| compound | space group | system | method | remark | result |
|---|---|---|---|---|---|
| NiCuSi | F-43m, #216 | zinc atom occupying a copper lattice site (Zn_Cu), 1 in 8 | optB88-vdW | - | average DOS within approximately ±0.4 eV of the Fermi level 0.454 states/eV per atom |
| TaNbCN | P3m1, #156 | neutral carbon self-interstitial (C_i), 36-atom cell | DFT (r2SCAN) | - | average DOS within approximately ±0.4 eV of the Fermi level 0.363 states/eV per atom |
| ThCr2Si2-type BaRh2As2 | - | strontium atom occupying a barium lattice site (Sr_Ba), 1 in 5 | DFT (r2SCAN) | - | average DOS within approximately ±0.4 eV of the Fermi level 0.655 states/eV per atom |
| TaNb2MoAs8 | Cm | Al substituting for As (next to 3 Nb and 2 Ta), 6.25% Al | DFT (PBEsol) | - | average DOS within approximately ±0.4 eV of the Fermi level 0.313 states/eV per atom |
| Mn8Ru4Si3Ge | P-43m | - | rev-vdW-DF2 | doubtful | average DOS within approximately ±0.4 eV of the Fermi level 0.503 states/eV per atom; maximum local spin moment 2.527 Bohr magnetons |
| Ti2NbCN2 | Immm, #71 | molybdenum atom occupying a titanium lattice site (Mo_Ti), 25% Mo | TPSS | - | average DOS within approximately ±0.4 eV of the Fermi level 0.390 states/eV per atom |
| LaRhSn | P-62m | - | DFT (PBE) | - | average DOS within approximately ±0.4 eV of the Fermi level 0.641 states/eV per atom |
| TiPdSi2 | Pmn21, #31 | neutral titanium-on-silicon antisite defect (Ti_Si) (next to 4 Pd, 4 Si and 3 Ti), 32-atom cell | DFT (PBEsol) | - | average DOS within approximately ±0.4 eV of the Fermi level 0.500 states/eV per atom |
| Be2YNbSiGe | P3m1, #156 | - | DFT (PBEsol) | - | average DOS within approximately ±0.4 eV of the Fermi level 0.246 states/eV per atom |
| Re2CrMoO12 | I4/mmm, #139 | - | DFT (PBE) | - | average DOS within approximately ±0.4 eV of the Fermi level 0.245 states/eV per atom |
| Hf2ZrCN | R3m | - | r2SCAN+rVV10 | - | average DOS within approximately ±0.4 eV of the Fermi level 0.477 states/eV per atom |
| TiNbC2 | R-3m, #166 | neutral vacant carbon site (Va_C), 28-atom cell | DFT (r2SCAN) | - | average DOS within approximately ±0.4 eV of the Fermi level 0.271 states/eV per atom |
| 1T'-MoTe2 | - | arsenic atom occupying a tellurium lattice site (As_Te) (site 2 of 4), 12.5% As | r2SCAN+D3(BJ) | - | average DOS within approximately ±0.4 eV of the Fermi level 0.355 states/eV per atom |
| WMoAl10 | P312, #149 | germanium atom occupying an aluminum lattice site (Ge_Al) (site 5 of 5), 1 in 40 | DFT (r2SCAN) | - | average DOS within approximately ±0.4 eV of the Fermi level 0.197 states/eV per atom |
| V | Im-3m | - | DFT (PBE) | - | average DOS within approximately ±0.4 eV of the Fermi level 1.601 states/eV per atom |
| MgY2 | R32 | neutral Y vacancy (next to 6 Mg and 6 Y), 24-atom cell | DFT-LDA | - | average DOS within approximately ±0.4 eV of the Fermi level 1.284 states/eV per atom |
| Au5CuSn6 | R-3, #148 | neutral vacant gold site (Va_Au) (site 3 of 3), 24-atom cell | DFT (PBEsol) | - | average DOS within approximately ±0.4 eV of the Fermi level 0.363 states/eV per atom |
| NbSiC2 | P3m1, #156 | zirconium atom occupying a niobium lattice site (Zr_Nb), 1 in 9 | DFT (PBEsol) | - | average DOS within approximately ±0.4 eV of the Fermi level 0.427 states/eV per atom |
| LiSb | P4/mmm, #123 | neutral vacant antimony site (Va_Sb), 32-atom cell | rSCAN | doubtful | average DOS within approximately ±0.4 eV of the Fermi level 0.284 states/eV per atom |
| SnSi2 | Cm | P substituting for Si (site 6 of 8), 6.25% P | DFT (PBE) | - | average DOS within approximately ±0.4 eV of the Fermi level 0.167 states/eV per atom |
| HfTiZr3N5 | Imm2 | - | DFT (PBEsol) | - | average DOS within approximately ±0.4 eV of the Fermi level 0.348 states/eV per atom; excess enthalpy over a mechanical mixture of Immm Hf2Zr3N5 and Immm Ti2Zr3N5 3.194 meV/atom |
| Li6AgZn | R-3m, #166 | neutral silver-on-zinc antisite defect (Ag_Zn), 32-atom cell | DFT (PBEsol) | - | average DOS within approximately ±0.4 eV of the Fermi level 0.407 states/eV per atom |
| InGaNAs | R3m, #160 | - | DFT (PBE) | - | average DOS within approximately ±0.4 eV of the Fermi level 0.277 states/eV per atom |
| La2Hf3CN4 | R-3m | - | DFT (PBE) | - | average DOS within approximately ±0.4 eV of the Fermi level 0.223 states/eV per atom |
| PbSi3C3Sn | Pm, #6 | - | DFT-LDA | - | average DOS within approximately ±0.4 eV of the Fermi level 0.244 states/eV per atom |
| B1 InN | - | neutral vacant nitrogen site (Va_N), 32-atom cell | PBEsol+D3(BJ) | - | average DOS within approximately ±0.4 eV of the Fermi level 0.086 states/eV per atom |
| Hf2TiN3 | I4/mmm | neutral Hf vacancy, 30-atom cell | DFT (PBEsol) | - | average DOS within approximately ±0.4 eV of the Fermi level 0.283 states/eV per atom |
| GeSi3C3Sn | P3m1, #156 | neutral germanium-on-silicon antisite defect (Ge_Si) (site 3 of 3), 32-atom cell | DFT (r2SCAN) | - | average DOS within approximately ±0.4 eV of the Fermi level 0.089 states/eV per atom |
| SnSi2CGe2 | Cm, #8 | - | DFT (r2SCAN) | - | average DOS within approximately ±0.4 eV of the Fermi level 0.127 states/eV per atom |
| TiMoAl6 | C2/m, #12 | neutral vacant aluminum site (Va_Al) (next to 8 Al, 2 Mo and 2 Ti), 24-atom cell | DFT (r2SCAN) | - | average DOS within approximately ±0.4 eV of the Fermi level 0.376 states/eV per atom |
| Ti2NbVO8 | P1 | - | optB88-vdW | - | average DOS within approximately ±0.4 eV of the Fermi level 0.381 states/eV per atom; spin polarization near the Fermi level 74.65 %; maximum local spin moment 1.422 Bohr magnetons |
| Th4Al7Zn | C2221 | middle pair | DFT (r2SCAN) | - | average DOS within approximately ±0.4 eV of the Fermi level 0.774 states/eV per atom; energy change ΔE on forming the pair from isolated defects 0.006 eV |